Simulation summary

At the r²SCAN with HSE06 band edges level, an Al dopant on a Si site in YSi3N5 (space group #19) (Wyckoff 4a (0.04, 0.96, 0.04), at the chemical potential limit that most favors the defect) (remark: further charges may be stable) shows a formation energy with the Fermi level at midgap of 0.64 eV.
At the r²SCAN with HSE06 band edges level, a C dopant on a N site in yttrium tungsten nitride YWN3 (space group #15) (8f position, fractional coordinates 0.14, 0.5, 0.44, synthesis conditions most favouring the defect) (remark: further charges may be stable) shows a formation energy with the Fermi level at midgap of 2.25 eV.
According to r²SCAN+rVV10 with HSE06 band edges, Ag on Sn's site in Ag2SnSe3 (space group Imm2) (in the growth that favours it most) has a formation energy with the Fermi level at midgap of 1.51 eV.
According to r²SCAN with HSE06 band edges, a Mg dopant on a Na site in O3-RhNaO2 (space group #166) (Δμ at the growth limit of lowest defect ΔH_f) (remark: further charges may be stable) has a formation energy with the Fermi level at midgap of 1.52 eV.